DFT results

At the r²SCAN level, Fe2Pd3Au(110) surface (space group P4/mmm, no. 123) (5.8 Å film) (remark: doubtful) shows a density of states within about 0.2 eV of the Fermi level of 0.616 states/eV per atom and a spin polarisation near the Fermi level of -48.42 %.
According to HSE, ZrTi2Fe3 (space group P4/mmm, no. 123) has a density of states within about 0.2 eV of the Fermi level of 0.172 states/eV per atom.
At the r²SCAN level, NiFe2Se4(110) surface (space group C2/m, no. 12) (9.9 Å film) (remark: doubtful) shows a density of states within about 0.2 eV of the Fermi level of 0.421 states/eV per atom, a spin polarisation near the Fermi level of 41.43 % and a largest spin moment on one atom of 3.271 μB.
According to LDA, HfTe (space group P4/nmm) has a density of states within about 0.2 eV of the Fermi level of 0.506 states/eV per atom and a mean Fermi velocity of 3.233 10⁵ m/s.